First-principles data

- Si, substitutional Au atom neighboring a vanadium interstitial, charge 0, spin 1, about C3v symmetry, nucleus: Si with 4 Si at 2.36 to 2.42 Å and 1 V at 2.74 Å, 2.74 Å from the atom with the most spin, mean of 3 alike: r2SCAN on HSE06 geometries Voronoi atomic spin population ρ 0.075 electrons